| Formula | Space group | experiment | Theory | Result |
|---|---|---|---|---|
| Ti2Se | P63/mmc | - | DFT (r2SCAN) | mass per unit volume 5.513 g cm⁻³; average nearest-neighbor distance 2.592 Å; a-axis lattice constant 3.284 Å; cell parameter along the c axis 11.27 Å; mean Se-site bond distance (CN = 6) 2.592 Å |
| InGaCdO4 | Imma | - | DFT (r2SCAN) | mass per unit volume 6.795 g cm⁻³; average nearest-neighbor distance 2.055 Å; a-axis lattice constant 6.165 Å; cell length b 6.413 Å; cell parameter along the c axis 8.925 Å; mean Cd-site bond distance (CN = 4) 2.178 Å |
| Cu2AgSn2 | P-3m1 | - | DFT (r2SCAN) | mass per unit volume 8.372 g cm⁻³; average nearest-neighbor distance 2.682 Å; a-axis lattice constant 4.428 Å; cell parameter along the c axis 5.519 Å; mean Cu-site bond distance (CN = 8) 2.719 Å |
| InPO4 (indium phosphate) | I41/amd | InPO4 (Cmcm): density = 4.9 g/cm³ | DFT (r2SCAN) | mass per unit volume 5.276 g cm⁻³; average nearest-neighbor distance 1.652 Å; a-axis lattice constant 6.684 Å; cell parameter along the c axis 5.912 Å; average bond length from In to its 8 closest atoms 2.258 Å |